Simulation summary

orthorhombic Ti2NbCo (Cmmm) / r2SCAN / DOS within ~0.4 eV of E_F: 0.988 states/eV per atom / Hill-averaged shear modulus G_H: 47.80 GPa / VRH Young's modulus: 130.5 GPa / Poisson's ratio (Hill): 0.365 / longitudinal wave velocity of the polycrystalline aggregate: 5.762 km/s / transverse acoustic velocity v_T in polycrystalline form: 2.656 km/s
InGa3Se3S, ultrathin sheet / rVV10 / EA: 4.30 eV
rhombohedral ordered BaS0.25Se0.75(11-20) surface (R-3m), film 9.2 angstroms in thickness / PBEsol / EA: 2.05 eV
orthorhombic Ba3CaMg (Cmcm), neutral antisite Ba on the Ca sublattice, supercell size: 30 atoms / PBEsol / DOS within ~0.4 eV of E_F: 1.417 states/eV per atom
BSe (R3m), sheet, 4 layers / HISS / ionization energy: 6.13 eV
LiNbO3-type magnesium titanium trioxide, Ir atom occupying a Ti lattice site, Ir doping level: 12.5% / PBEsol / cell spin magnetic moment: 1 μ_B / maximum atom-resolved spin moment: 0.491 μ_B
cubic MgZrRhZn (F-43m), neutral antisite Rh on the Zr sublattice, supercell size: 32 atoms / TASK / DOS within ~0.4 eV of E_F: 0.491 states/eV per atom
SrCoTeO5 (C2/c) / HSE06 / magnetization M: 0.38 Bohr magnetons per atom
lime (CaO), Te atom occupying a Ca lattice site, site fraction 1/16 / TASK (remark: doubtful: the run may have ended in a false, metastable or unconverged electronic or spin state) / cell spin magnetic moment: 2 μ_B / maximum atom-resolved spin moment: 0.813 μ_B
orthorhombic Al3PAs2 (Cmc2_1) / HSE06 / calculated E_g (direct): 2.755 eV
tetragonal BaBi4O6Cl2 (I4/mmm), S atom occupying a Cl lattice site, site fraction 1/4 / HSE06+D3(BJ) / DOS within ~0.4 eV of E_F: 0.290 states/eV per atom
rhombohedral AuSn2Bi (R3m) / PBEsol / min. optical phonon freq. at Γ (imag. as negative): 50.72 cm^-1